First-principles data

With harmonic transition-state theory on rev-vdW-DF2, we obtain for the reaction CH3NHCHCH2* → CH3NHCCH2* + H* on Ni(111) (remark: this method missed its lab check on barriers) a log10 of the forward rate constant in s⁻¹ (200 °C) of 8.0, a log10 of the forward rate constant in s⁻¹ (300 °C) of 8.9, a log10 of the forward rate constant in s⁻¹ (400 °C) of 9.5, a log10 of the backward rate constant in s⁻¹ (300 °C, per site at unit coverages) of 8.1 and a log10 of the reaction probability per collision from the gas (300 °C) of 0.0.
With optB88-vdW//rev-vdW-DF2, we obtain for the reaction Rh(MeCp)(chd)(g) + 6 (CH3)2NNH2(g) → Rh(s) + C6H6(g) + 6 CH3NCH2(g) + 6 HCN(g) + 21/2 H2(g) (chd: 1,3-cyclohexadiene) (remark: this method missed its lab check, putting depositions too far uphill) an electronic reaction energy of 9.79 eV, a reaction free energy with each gas at 1 bar (200 °C) of -4.67 eV, a reaction free energy with each gas at 1 bar (300 °C) of -7.05 eV and a reaction free energy with each gas at 1 bar (400 °C) of -9.47 eV.
With RPBE//rev-vdW-DF2, we obtain for C2H2* → 2 CH* on Cu(111) (remark: the saddle has no imaginary mode on a rigid slab) an activation barrier from the adsorbed reactant of 2.12 eV and an energy of the transition state relative to the gas-phase reactant of 1.37 eV.
Calculations on the Al(CH3)I* fragmentation step giving AlI* + CH3* on an Mo(110) slab with rev-vdW-DF2 (remark: this method puts whole depositions too far uphill; an adsorbate has partly split; a pose with a barely broken bond is lower) yield a reaction energy (each species adsorbed separately) of 0.05 eV.
With rev-vdW-DF2, we obtain for SiH3SiH adsorbed on Si-terminated C54-TiSi2(111) (remark: this method missed its lab check) a formation energy (against SiH4(g) and H2(g)) of -0.48 eV.
With ωB97M-V//ωB97X-D3(BJ), we obtain for the gas-phase dissociative ionization e⁻ + Ge(OH)(hfac) → Ge(hfac)⁺ + OH + 2 e⁻ (hfac: hexafluoroacetylacetonato) (remark: not checked against measurements) a thermochemical threshold energy at 0 K of 10.87 eV.
With PBEsol + Landauer transport, we obtain for P substituting for Si at the Σ11 (113)[1-10] symmetric tilt grain boundary in fluorite CoSi2 (2.13 solute atoms per nm²) (remark: the same calculation in r2SCAN missed its lab check on pure metals' clean boundaries; may not be converged) a specific resistance added to the clean boundary's of 0.34 fΩ m², a specific resistance of 2.21 fΩ m², a mean electron reflection probability of 64.2 % and a Landauer conductance per area of 0.2899 ×10¹⁵ S/m².
With RPBE//rev-vdW-DF2, we obtain for the loss of H from cyclo[CH2CH2CHCHCH](a) to yield CpH(a) + H(a) on Mo3Si (Si-terminated (110) surface) an activation barrier from the adsorbed reactant of 1.06 eV.
With ωB97M-V//ωB97X-D3(BJ), we obtain for the gas-phase dissociation 2-C4F6⁻ → CF3CC⁻ + CF3 (parent molecule: hexafluoro-2-butyne) (remark: not checked against measurements) a dissociation energy at 0 K of 2.23 eV.
Calculations on an O atom (in ClH2HfO2; bonded to H and Hf; one of 2 alike) of the adsorbed product of the step O-HfCl2(OH)* + H2O → O-HfCl(OH)2* + HCl (earlier: HfCl4 binds at O-H and loses Cl as HCl, then H2O replaces the grafted group's Cl with OH, releasing HCl) on α-cristobalite SiO2(101) with 4.9 Q³ silanols/nm² (adsorbate coverage of 0.61 per nm²) with r²SCAN+rVV10 (remark: the product may have lower forms) yield a bond length O-H of 0.95 Å, a bond length O-Hf of 1.89 Å and a height above the adsorbate-free surface's top heavy atom of 2.6 Å.
With r²SCAN+rVV10//rev-vdW-DF2, we obtain for the reaction Ru(CH2CHCH2)* → Ru* + CH2CHCH2* on Ru(0001) (remark: this method puts whole depositions too far uphill) a reaction energy (each species adsorbed separately) of -0.15 eV.
Calculations on interstitial N2 in amorphous Ga-Zn-O (Ga:Zn = 1:5) (void-adjacent site where it sits as molecular N2 in charge state 0, one N bonded to Zn at 2.43 Å and the other to no metal, EF at the CBM, relative to N2 gas) with HSE06 (relaxed in HSE06) (remark: a learned potential made the glass; not checked against measurements; without dispersion; one site in one model) yield a formation energy (charge 0) of 1.46 eV.
Calculations on an O atom (bonded to 1 Ga and 3 Zn; 3.57 Å from the defect) at an O vacancy holding one H (charge -1; as H on metal; the missing O was bonded to 1 In and 3 Zn; nearest metals Zn at 1.6 Å, Zn at 1.8 Å, In at 2.0 Å, Zn at 2.2 Å and Zn at 3.1 Å) in amorphous oxide with a metal composition of In:Ga:Zn = 5:1:6 with LAK on r²SCAN geometries (remark: such values missed their lab check; a learned potential made the glass; it may ionize in a larger cell; metals trap two of the electrons, and in HSE06 such forms are almost never as stable as charge +1) yield a quadrupole coupling C_Q of ¹⁷O of -3.79 MHz.
With ωB97M-V//ωB97X-D3(BJ), we obtain for the gas-phase DEA reaction SO2I2 + e⁻ → SOI2 + O⁻ (remark: not checked against measurements) a thermochemical threshold energy at 0 K of 2.52 eV.
Calculations on tricarbonyl(trimethylenemethane)ruthenium adsorbed on a full inhibitor layer of butylphosphonic acid (bound by BuPO3H2 + OH* → PC4H10O3* + H2O; 5.4 per nm²), less one molecule per cell, on amorphous Al2O3 with 7.2 OH per nm² (1.11 nm² cell) with r²SCAN+rVV10 (remark: one patch of a glass that a learned potential made; the reference layer relaxed to a lower form; the slab has a lower form) yield a shortest distance from the molecule's H to an inhibitor's O of 2.38 Å, a height of the precursor's Ru above the undisturbed layer's top heavy atom of 0.9 Å and a net Bader charge of the adsorbed molecule of 0.00 e.
With r²SCAN, we obtain for In diffusing interstitially in Si2N2O in Cmc21 (path: the lowest for long-range travel along one line, charge +1) (remark: not checked against measurements) a migration barrier of 0.82 eV, a migration volume (positive if pressure raises the barrier) of 2.2 Å³, a slope of the migration barrier with tensile biaxial strain in the (001) plane of -52 meV/% and a slope of the migration barrier with tensile strain under uniaxial stress along [100] of 11 meV/%.
With PBEsol on HSE06 geometries, we obtain for a Cu_Zr center in monoclinic ZrO2 in P21/c (charge 0, spin 1/2, about C1 symmetry, nucleus: O with 3 Zr at 2.08 to 2.18 Å and 1 O at 2.38 Å, 2.38 Å from the atom with the most spin) an isotropic ¹⁷O hyperfine coupling a of -23.7 MHz, an axial ¹⁷O hyperfine coupling b (A∥ = a + 2b) of -35.0 MHz, a quadrupole coupling eQVzz/h of ¹⁷O of -3.21 MHz and a net spin on the atom (in its Voronoi cell) of 0.224 electrons.
Calculations on EtSH adsorbed on bare RuAl(110) (coverage 1.00 per nm², reacted: split into C2H5S (on Ru) and H (on Ru), 1 S-H bond opened) with rev-vdW-DF2 (remark: the same calculation in r2SCAN+rVV10 missed its lab check; other products may be lower) yield a reactive adsorption energy from the gas (negative if exothermic) of -2.86 eV.
Calculations on an O atom (bonded to 2 In and 1 Zn; 2.73 Å from the defect) at an O vacancy holding two H (charge +2; as one H on metal and a hydroxyl; the missing O was bonded to 2 In and 2 Zn; nearest metals In at 2.0 Å, Zn at 2.2 Å, In at 2.4 Å, Zn at 2.7 Å and Zn at 3.1 Å) in amorphous oxide with a metal composition of In:Ga:Zn = 3:1:1 with LAK on r²SCAN geometries (remark: such values missed their lab check; a learned potential made the glass) yield a quadrupole coupling C_Q of ¹⁷O of -2.90 MHz.
Calculations on the reaction Ge2H6(g) + H* → GeH3* + GeH4(g) (exchange with a surface group; the molecule's Ge atom gives one of its own H atoms to the leaving group, and takes the surface's) at a surface Si atom on H-passivated Si(001)-(2×1) with +3.0% biaxial in-plane strain (surface supercell of 2.51 nm²) with transition-state theory on r²SCAN+rVV10 (remark: not checked against measurements) yield a log10 of the rate of crossing the barrier in s⁻¹ (from the gas at 1 Torr, per free site, 400 °C) of -6.6, a log10 of the rate of crossing the barrier in s⁻¹ (from the gas at 1 Torr, per free site, 600 °C) of -4.3, a log10 of the rate of crossing the barrier in s⁻¹ (from the gas at 1 Torr, per free site, 800 °C) of -2.8, a log10 of the rate of crossing the barrier in s⁻¹ (from the gas at 1 Torr, per free site, 1000 °C) of -1.7, a log10 of the rate constant of crossing the barrier in s⁻¹ (from the adsorbed state, 400 °C) of 1.7 and a log10 of the rate constant of crossing the barrier in s⁻¹ (from the adsorbed state, 600 °C) of 4.5.
Calculations on an In atom (bonded to 5 O; to 6 O without the defect; 2.50 Å from the defect) at an O vacancy (charge +2; the missing O was bonded to 4 In and 1 Ga; nearest metals Ga at 2.2 Å, In at 2.2 Å, In at 2.4 Å, In at 2.5 Å and In at 2.6 Å) in amorphous InGaO_x (In/Ga = 3/1) with r²SCAN (remark: not checked against measurements; a learned potential made the glass; includes a lasting rearrangement of the glass; without the cell's charged background, about 0.2 eV higher per unit of positive charge; with the core hole its sign may differ) yield an initial-state In 1s binding-energy shift (relative to its element's mean in the defect-free film) of 0.49 eV and an initial-state In 1s binding-energy shift (relative to the same atom without the defect) of 0.29 eV.
With GGA-PBEsol, we obtain for the band of the antisymmetric deformation of CH3 bonded to C (2 modes per cell) at the reacting site after the step O-H* + ZnEt2 → O-ZnEt* + C2H6 on hydroxylated monoclinic HfO2(-111), with 2.3 terminal OH and 2.3 bridging OH per nm² (1.3 nm² cell) (remark: such values missed their lab check in r2SCAN+rVV10; the product may have lower forms) a harmonic wavenumber (intensity-weighted mean) of 1423 cm-1.
With scalar-relativistic r²SCAN, we obtain for an isolated pair of neutral Br and Bi atoms (lowest electronic state found, relative to the separate atoms) (remark: not checked against measurements) an interaction energy (0.8 Å apart) of 672.2 eV, an interaction energy (0.9 Å apart) of 416.3 eV and an interaction energy (1 Å apart) of 263.4 eV.
Calculations on an H atom (neighbours Ga at 1.55 Å (which has 3 O), Ga at 2.04 Å (4 O); nearest O at 2.40 and 2.53 Å) at interstitial H (charge -1; as H on metal; nearest metals Ga at 1.5 Å, Ga at 2.0 Å, Ga at 3.2 Å, Zn at 3.3 Å and Ga at 3.6 Å) in amorphous GaZnO_x (Ga/Zn = 5/1) with LAK on r²SCAN geometries (remark: such values missed their lab check, which had only other elements; a learned potential made the glass; usually not the lowest form at this charge; includes a lasting rearrangement of the glass) yield a quadrupole coupling C_Q of ²H of 0.083 MHz and a field-gradient asymmetry η of 0.24.
Calculations on the gas-phase reaction CH3Br → CH3 + Br with CCSD(T)//PBE0-D3(BJ) yield a bond dissociation enthalpy at 298 K of 287.4 kJ/mol.
Calculations on a F_i center in β-Ga2O3 in C2/m (charge state -1, free-carrier scattering neglected, directionally averaged) with r²SCAN + T-matrix and Boltzmann transport (remark: this method missed its lab check on dopants that give free carriers; the defect's scattering is probably a little low) yield a threshold defect concentration (lowering the lattice thermal conductivity at 300 K by 10%) of 6.7e+19 cm⁻³.
Calculations on an In atom (bonded to 6 O; 3.92 Å from the defect) at an O vacancy holding one H (charge +1; as H on metal; the missing O was bonded to 3 In and 1 Ga; nearest metals In at 2.0 Å, Ga at 2.0 Å, In at 2.7 Å, In at 3.3 Å and Ga at 3.6 Å) in amorphous oxide with a metal composition of In:Ga:Zn = 2:1:1 with r²SCAN (remark: such values missed their lab check, which had only other elements; a learned potential made the glass) yield a quadrupole coupling C_Q of ¹¹⁵In of 204 MHz and a field-gradient asymmetry η of 0.44.
With harmonic transition-state theory on r²SCAN+rVV10//rev-vdW-DF2, we obtain for the reaction Ta(NH)Cl4* → TaCl4* + NH* on N-terminated ε-TaN(10-11) (remark: the same calculation in rev-vdW-DF2 missed its lab check on barriers; the barrier may be far too high, as the path may not begin at the reactant's lowest pose) a log10 of the backward rate constant in s⁻¹ (300 °C, per site at unit coverages) of -6.6.
Calculations on the 15 O atoms (those within 4 Å of the defect) at an O vacancy holding one H (charge -1; as H on metal; the missing O was bonded to 2 Ga and 1 Zn; nearest metals Ga at 1.6 Å, Zn at 1.6 Å, Ga at 1.9 Å, Zn at 3.6 Å and Ga at 3.8 Å) in am-InGaZnO4 with r²SCAN (remark: not checked against measurements; a learned potential made the glass; metals trap two of the electrons, and in HSE06 such forms are almost never as stable as charge +1; includes a lasting rearrangement of the glass; without the cell's charged background, about 0.2 eV higher per unit of positive charge) yield a mean initial-state O 1s binding-energy shift (relative to the same atoms without the defect) of -0.14 eV.
Calculations on the first transition state in the aqueous cleavage of the Si-N bond of Si(OSiH3)(NH2)2-NHSiH3 (a cluster model of silicon oxynitride) by F⁻ (3 further explicit waters, etchant at 1 mol/L, associative path; at this point: Si-F forms) with B3LYP-D4/C-PCM yield a Si-N distance (bond to the leaving group) of 1.723 Å, a magnitude of the imaginary frequency of 111 cm-1, a Si-F distance (forming bond) of 2.457 Å and an angle between the forming bond and the bond to the leaving group of 80 degrees.
With r²SCAN+rVV10, we obtain for Y-doped polar orthorhombic ZrO2 (Pca2₁) with Y on 6.25% of cation sites and charge-compensating vacancies on 1.56% of O sites ((001) epitaxial film, -1% biaxial strain, alloy modeled by one Zr30Y2O63 SQS) a mean Born effective charge of Y of 4.00 e, a mean Born effective charge of Zr of 5.34 e and a mean Born effective charge of O of -2.67 e.
Calculations on an O atom (neighbours Ga at 1.80 Å (which has 4 O), Zn at 1.88 Å (4 O), Ga at 2.02 Å (5 O)) in amorphous Ga-Zn oxide (Ga:Zn = 2:1) (defect-free, quenched sample 1) with HSE06 ΔSCF on r²SCAN geometries (remark: not checked against measurements; a learned potential made the glass) yield a core-level O 1s binding-energy shift (relative to its element's mean in the defect-free film) of -0.10 eV.